anatase TiO2 with 4 Zn for Ti and 8 Sb for Ti in 12 formula units, lowest arrangement found, stress-free, space group Cm by r²SCAN+rVV10 (remark: not checked against measurements) -> average bond length at the Sb sites 1.986 Å, ECoN(Sb) 5.9, average bond length at the Zn sites 2.068 Å, ECoN(Zn) 5.8